Compound & Space group & System & Method & Remark & Result \\
\hline
Pt3Ti & Pm-3m & (100) slab, L1₂, slab thickness 15.7 Å, (1×1) cell, cleavage-plane spacing 1.96 Å, terminations Pt–Ti and Pt, Pt on the Pt–Ti face, 0.05 Å below the top atom & r2SCAN meta-GGA & - & outward displacement from the bulk site -0.05 Å; lateral displacement from the bulk site 0.00 Å; Bader charge -1.02 e; shortest Pt-Pt distance 2.739 Å \\
CuBe & Pm-3m & (110) slab, 17.0 Å slab model cleaved across an interlayer gap of 1.89 Å, relaxed with (1×1) periodicity, each face ending in Cu and Be, Cu atom 1.89 Å deeper than the atom nearest the vacuum & r2SCAN meta-GGA & - & outward displacement from the bulk site -0.03 Å; lateral displacement from the bulk site 0.00 Å; Bader charge -1.42 e; shortest Cu-Be distance 2.302 Å \\
Co & P63/mmc & step along [1-210] (that of faces tilted towards (10-10)) on the (10-11) surface, unreconstructed, terrace ending in a close pair of planes, one layer high, from the vicinal (20-21) surface with terraces 8.0 Å wide, second lowest-energy edge termination in PBEsol, whose least coordinated atom is Co with 6 neighbours, for the Co atom with 10 neighbours within 2.92 Å & DFT (PBEsol) & - & outward displacement from the bulk site (normal to the vicinal surface) 0.09 Å; mean change in its bond lengths from the bulk 0.2 %; centre of its occupied d states (relative to the Fermi level) -2.12 eV; atomic magnetic moment 1.70 μB \\
Ti & P63/mmc & kink in the close-packed steps (A and B in turn) on the (0001) surface, unreconstructed, from the vicinal (-1 3 -2 18) surface with kinks 7.2 Å apart and terraces 9.0 Å wide, mean of the A and B steps, mean over the Ti atoms with 7 neighbours within 3.41 Å & DFT (PBEsol) & - & outward displacement from the bulk site (normal to the vicinal surface) -0.17 Å; mean change in its bond lengths from the bulk -2.5 %; centre of its occupied d states (relative to the Fermi level) -0.99 eV \\
MgO & Fm-3m & (111) slab, relaxed 1×1 slab, t = 17.0 Å, layer spacing d = 1.21 Å at the cut, as-cleaved O/Mg surfaces, uppermost Mg on the Mg surface & r2SCAN meta-GGA & may depend on the slab's thickness & outward displacement from the bulk site 0.01 Å; lateral displacement from the bulk site 0.00 Å; Bader charge 1.08 e; shortest Mg-O distance 2.101 Å; atomic magnetic moment 0.00 μB \\
SiC & P6_3mc & (10-10) slab, wurtzite phase, slab thickness 18.6 Å, relaxation in a 1×1 cell, interlayer spacing at the cut 1.77 Å, mixed Si–C termination on both sides, outermost surface C & r2SCAN meta-GGA & - & outward displacement from the bulk site -0.09 Å; lateral displacement from the bulk site 0.07 Å; Bader charge -2.58 e; shortest C-Si distance 1.725 Å \\
Ti2AlN & P6_3/mmc & (10-10) slab, MAX-phase structure, 15.5 Å slab, relaxed in the 1×1 cell, a corrugated cut whose sides interlock by 0.86 Å, with Al outermost on both sides, for the outermost Al atom & r2SCAN meta-GGA & - & outward displacement from the bulk site -0.22 Å; lateral displacement from the bulk site 0.00 Å; Bader charge -0.71 e; shortest Al-Ti distance 2.808 Å \\
ZrS2 & P-3m1 & (10-10) surface, 1T polytype, 15.9 Å slab, relaxed in the 1×1 cell, cut between atomic planes 1.06 Å apart, with S outermost on both sides, for the S atom 2.24 Å below the outermost atom & r2SCAN+rVV10 & - & outward displacement from the bulk site 0.06 Å; lateral displacement from the bulk site 0.15 Å; Bader charge -1.11 e; shortest S-Zr distance 2.513 Å \\
HfB2 & P6/mmm & (0001) slab, AlB2 prototype, asymmetric 17.4 Å slab optimized with 1×1 periodicity, cut across a 1.74 Å interplanar gap to end in B on one side and Hf on the other, top B site on the B side & r2SCAN meta-GGA & r2SCAN probably overstates the clean faces' magnetism & outward displacement from the bulk site -0.08 Å; lateral displacement from the bulk site 0.00 Å; Bader charge -0.46 e; shortest B-B distance 1.811 Å; atomic magnetic moment 0.00 μB \\
BaF2 & Fm-3m & (100) slab, fluorite-type structure, 15.5 Å slab, relaxed in the 1×1 cell, a cut that shares one atomic plane's atoms between the two sides, with F outermost on both sides, for the Ba atom 1.00 Å below the outermost atom & r2SCAN meta-GGA & - & outward displacement from the bulk site 0.00 Å; lateral displacement from the bulk site 0.11 Å; Bader charge 1.71 e; shortest Ba-F distance 2.551 Å \\